Computed values

At the DFT (r2SCAN) level, Ta2Te2Se (space group Pm) (remark: doubtful: the cells may differ in a second way, such as a distortion that only some of them made, so their differences needn't come from the stated change) shows an energy of mixing from Ta2Se3 and Ta2Te3 in the P21/m structure of 11.02 meV/atom.